Simulation summary

Calculations on Sb vacancy in In3AlSb4 (I-42m) with r2SCAN+rVV10 with HSE06 band edges (remark: further charges may be stable) yield a transition level above valence band (+1/-1) of 0.45 eV, a transition level below conduction band (+1/-1) of 0.38 eV, a transition level above valence band (-1/-3) of 0.74 eV and a transition level below conduction band (-1/-3) of 0.09 eV.

With hybrid DFT (HSE06), we obtain for a V_Si center in zincblende SiGe (alloy with ordered site occupancy) (remark: at or just beyond a band edge in HSE06) a transition level above valence band (+2/+1) of -0.06 eV and a transition level below conduction band (+2/+1) of 1.16 eV.